PBEsol predicts that K2Ca2I5Br (space group P1, No. 1) has a mean electronic relative permittivity of 3.224 and a long-wavelength refractive index (mean over directions) of 1.795.

optB88-vdW predicts that Rb3WO3F3 (space group R3, No. 146) has an electron effective mass of 2.75 electron masses.

r2SCAN+rVV10 predicts that SnGeSeTe (space group P21/m, No. 11) (uniaxial strain ε = +1% along [010]) has a lowest optical phonon at the zone centre (negative if imaginary) of 28.46 cm⁻¹.

HSE06 predicts that HfSc2B6 (space group P6/mmm) has a lowest optical phonon at the zone centre (negative if imaginary) of 224.5 cm⁻¹.